At the r2SCAN+rVV10 level, Ba₂InGaN (P2₁/m) shows a Ga–N nearest-neighbor distance of 1.88 Å, a Ba–N nearest-neighbor distance of 2.70 Å and an In–Ga nearest-neighbor distance of 2.70 Å. At the r2SCAN level, Y₂Ni₂Ir₅ (R3̄m) shows an Y 4d partial density of states at the Fermi level per eV per Y atom of 0.27, a Ni 3d partial density of states at the Fermi level per eV per Ni atom of 0.86 and an Ir 5d partial density of states at the Fermi level per eV per Ir atom of 1.00. According to r2SCAN+rVV10, K₄NaCuO₂S (P4/mmm) has a modulus of the sulfur nuclear quadrupole coupling e²Qq/h of 2.19 MHz and a highest pure quadrupole resonance frequency of sulfur of 1.10 MHz. At the r2SCAN level, Pd₂AgAu₃ (Fddd) shows an average QTAIM charge of Pd of 0.04 e, an average QTAIM charge of Ag of 0.28 e and an average QTAIM charge of Au of -0.12 e. At the r2SCAN level, Sr2Pt4Zn3In (P-4m2) shows a 5p orbital population per In atom (occupied states) of 2.4 and a mean energy of the filled indium 5p states measured from the Fermi level of -3.45 eV. According to r2SCAN+U, Zn₂Mn₉O₁₃ (P1̄) has a dE_g/dP of -2.4 meV/GPa, a calculated band gap volume deformation potential of 0.22 eV, a log-log slope of magnetic moment versus volume of 0.10 and an inverse volume compressibility of 94.9 GPa. At the r2SCAN+rVV10 level, Ba₈As₄OF₂ (I4/mmm) shows a bulk modulus of 44 GPa. According to r2SCAN+rVV10, BaEuMgTe₃ (Cmcm) has an absolute local spin moment on Eu including SOC of 6.86 Bohr magnetons and a net spin moment with SOC of 6.98 μB per formula unit. At the r2SCAN+rVV10 level, Cs₂CuBr₄ (P4/mmm) shows a CBM effective mass of 38.00 m₀. At the r2SCAN level, Zr3NbAl12 (P4mm) shows a calculated electronic band gap of 0.0 eV. According to r2SCAN+rVV10, SrCaCdP₂ (Cmc2₁) has an average QTAIM charge of Sr of 1.45 e, an average QTAIM charge of Ca of 1.41 e, an average QTAIM charge of Cd of 0.33 e and an average QTAIM charge of P of -1.60 e. At the r2SCAN level, KBe₄(BO₃)₃ (P2/c) shows a 3p orbital population per K atom (occupied states) of 6.0, a K 3p-band center vs. VBM (occupied states) of -11.06 eV, a 2p orbital population per B atom (occupied states) of 1.1, a B 2p-band center vs. VBM (occupied states) of -4.81 eV, a 2p orbital population per O atom (occupied states) of 5.0 and an O 2p-band center vs. VBM (occupied states) of -3.29 eV. At the r2SCAN level, La2Zn4In3Ga (P-4m2) shows an average QTAIM charge of La of 1.45 e, an average QTAIM charge of Zn of -0.31 e, an average QTAIM charge of In of -0.42 e and an average QTAIM charge of Ga of -0.40 e. According to r2SCAN, Mn₄ZnC₂P (P6̄m2) has an average imaginary part of the interband relative permittivity (800–2500 nm) of 26. At the r2SCAN+rVV10 level, C₃H₄CuN₃S (P2₁/c) shows a modulus of elasticity in shear of 12.4 GPa, a Young's modulus of 32.1 GPa, a transverse contraction ratio of 0.30, a mass density of 2.51 g/cm3, an inverse volume compressibility of 23.6 GPa and a Ranganathan–Ostoja-Starzewski anisotropy index of 2.3. According to r2SCAN, RaNb2Xe5F22 (Fmmm) has an average QTAIM charge of Ra of 1.85 e, an average QTAIM charge of Nb of 3.16 e, an average QTAIM charge of Xe of 1.26 e and an average QTAIM charge of F of -0.66 e. According to r2SCAN, Pd2AuSn4 (C2/m) has a Fermi-level density of states g(EF) in the presence of SOC of 0.35 per eV per atom. According to r2SCAN, Na₂CeInS₄ (P2/m) has a magnetization M of 0.1 μB/atom. According to HSE06, Ag₂CdGeTe₃Se (Cm) has a calculated minimum vertical gap between the valence and conduction bands of 0.64 eV, a calculated electronic band gap Eg with SOC included of 0.47 eV and a calculated lowest direct bandgap including spin-orbit interaction of 0.48 eV. At the r2SCAN level, CaAg₂Sn₂ (I4/mmm) shows a small-sphere absorption in water over the 400–700 nm range of 16 μm²/μm³ and a small-sphere absorption in water over the 700–1350 nm range of 11 μm²/μm³. At the r2SCAN with spin–orbit coupling level, BaIn₂Se₄ (Fddd) shows a VB spin splitting of 0.00 meV, a valence-band linear Rashba/Dresselhaus spin-splitting coefficient of 0.00 eV Å, a conduction band spin-splitting energy of 0.00 meV and a spin-splitting strength α in the conduction band of 0.00 eV Å. At the r2SCAN level, Zr₃As₂P (Immm) shows an unscreened Drude plasma energy of 4.92 eV, a minimum unscreened plasma energy over polarizations of 3.29 eV, a lowest plasmon energy ħω_pl of 18.62 eV, a fraction of incident sunlight absorbed by an opaque specimen of 45 %, a daylight transmittance of a 10 nm film of 35 % and a hyperbolic bandwidth of 0.00 eV. According to r2SCAN, Ti₅Si (R32) has a real permittivity ε′ at 633 nm of 3.8 and an ε″(633 nm) of 29. According to r2SCAN, Sc₂WRuC₃ (Cm) has a modulus of elasticity in shear of 107 GPa, a Young's modulus of 267 GPa, a transverse contraction ratio of 0.26, a mass density of 7.57 g/cm3, an inverse volume compressibility of 174 GPa and a Ranganathan–Ostoja-Starzewski anisotropy index of 0.48.